Computed values

## carborundum (F$\bar{4}$3m), [100] tensile test under a steady hydrostatic tensile preload of 2 GPa, otherwise free to deform, stress and strain zeroed after preloading
DFT-r2SCAN results
separation of the silicon–carbon neighbours most extended by the load at 12.5% applied tensile strain: 1.951 Å
separation of the silicon–carbon neighbours most extended by the load at 15% applied tensile strain: 1.967 Å
separation of the silicon–carbon neighbours most extended by the load at 17.5% applied tensile strain: 1.983 Å
separation of the silicon–carbon neighbours most extended by the load at 20% applied tensile strain: 2.001 Å
separation of the silicon–carbon neighbours most extended by the load at 22.5% applied tensile strain: 2.020 Å
separation of the silicon–carbon neighbours most extended by the load at 25% applied tensile strain: 2.040 Å